PbHg2SSe2 (space group Cmc2_1) by LDA (remark: doubtful) -> mean electron mass 0.56 electron masses
CdZn3S3Se (space group P3m1) by WC -> mean electron mass 0.13 electron masses
C6H18Cr2N12 (space group R-3), P = 1 GPa by rVV10 (remark: doubtful) -> mean electron mass 4.28 electron masses
LiH3O2 (space group C2/m), +1.5% (001) biaxial strain, out-of-plane dimension fixed by HSE06+D3 -> mean electron mass 0.56 electron masses
cubic CaSiO3 perovskite (space group Pm-3m), -1.5% equibiaxial strain in (001) by HSE06 -> mean electron mass 0.39 electron masses
Y3Lu3Ta2O14 (space group C2), sheared by +2.4% between the [010] and [001] axes by r²SCAN -> mean electron mass 1.18 electron masses
Ag2PdHg2Cl8 (space group C2/m) by r2SCAN+rVV10 -> mean electron mass 1.65 electron masses
AlGaS2Se (space group Cmc2_1) by rev-vdW-DF2 -> mean electron mass 0.41 electron masses
ScAl2BN4 (space group R3m) by rev-vdW-DF2 -> mean electron mass 2.98 electron masses
Cs2In3I2Br3 (space group C2/m) by LDA -> mean electron mass 0.72 electron masses
In2CS (space group I-42d), uniaxial strain ε = +3% along [110] by PBEsol -> mean electron mass 0.06 electron masses
Sc2S2Se (space group R-3m) by rev-vdW-DF2 -> mean electron mass 0.77 electron masses
CaLu2ZrO6 (space group R3) by r²SCAN -> mean electron mass 0.64 electron masses
Pb3SnMgTe5 (space group R3m), uniaxial strain ε = -2% along [11-20] by r²SCAN -> mean electron mass 0.17 electron masses
NaSrHgBi (space group F-43m) by r²SCAN -> mean electron mass 0.20 electron masses
K2CuCoH6 (space group P-3m1) by PBEsol -> mean electron mass 0.80 electron masses
AuCl3 (space group P21/c), at 8 GPa by r2SCAN+D3(BJ) -> mean electron mass 1.48 electron masses
C10H10O2S2 (space group C2/c) by r2SCAN+rVV10 -> mean electron mass 2.29 electron masses
YGaO3 (space group Pm-3m), on the lattice of LaGaO3 by WC -> mean electron mass 0.51 electron masses
NbSeSH (space group R3m), uniaxial strain ε = -3% along [11-20] by r2SCAN+D3(BJ) (remark: doubtful) -> mean electron mass 0.68 electron masses
ZrSi4C5 (space group R3m) by LAK -> mean electron mass 0.35 electron masses
C14H14PtO16 (space group P-1) by vdW-DF -> mean electron mass 2.09 electron masses
MgCd2Zn4Te7 (space group R3m), at 1 GPa by PBEsol -> mean electron mass 0.09 electron masses
MgCd5ZnTe7 (space group R3m) by r²SCAN -> mean electron mass 0.11 electron masses
SrClI (space group C2/m), at the lattice parameters of CaClI by HSE06+D3(BJ) -> mean electron mass 0.60 electron masses
Na2PdO3 (space group C2/m) by PBEsol -> mean electron mass 1.34 electron masses
C12O12Ru4S4 (space group I-43m), P = 3 GPa by rVV10 -> mean electron mass 2.67 electron masses
C8H4Cl2N2 (space group C2/c), P = 2 GPa by rVV10 -> mean electron mass 2.89 electron masses
Cs3NaSe4 (space group Immm) by PBEsol -> mean electron mass 0.35 electron masses
Ca3CdO4 (space group Pmmm) by HSE06 -> mean electron mass 0.36 electron masses
thiourea (CH4N2S) (space group Pnma) by vdW-DF -> mean electron mass 1.49 electron masses
SrPdBr6 (space group R-3) by r²SCAN -> mean electron mass 1.85 electron masses